Formula	Space group	Case	Functional	Result
orthorhombic Ti2WMoS8	Pmm2, no. 25	point defect V_S (q = 0) (next to 2 Ti and 1 W), supercell of 24 atoms	rVV10	mean density of states in a window of roughly ±0.4 eV centred on E$_{F}$ 0.490 states/eV per atom
Co2AgAl3	P4/mmm	-	HSE06	C33 163.7 GPa; C44 66.75 GPa; ν$_{H}$ 0.259; v$_{L}$ (polycrystal) 6.141 km/s; polycrystalline transverse sound velocity 3.503 km/s; Debye temperature (elastic) 493.1 K